Simulation summary

* PdNiCu (space group I4mm), (110) surface, 5.6 Å film: vdW-DF-cx N(E) within ~0.2 eV of EF 1.596 states/eV per atom, spin polarization P close to the Fermi level -74.77 %, maximum local spin moment 0.717 μ_B
* W₃Ta₃S₆SbTe₅ (space group P31m), short dopant–dopant distance: r²SCAN+rVV10+SOC (remark: doubtful: it includes the strain energy of another functional's geometry) pair binding energy (negative = bound) -0.426 eV
* Zn₆Pd₅ (space group C2/m), Pt_Pd defect (site 3 of 3), substitution level 1/15: DFT (LDA) (remark: doubtful: it includes the strain energy of another functional's geometry) substitutional energy -0.04 eV
* V (space group Im-3m): HISS computed VBM–CBM gap 0.00 eV; vs observed: band gap = 0 eV (a metal, no gap)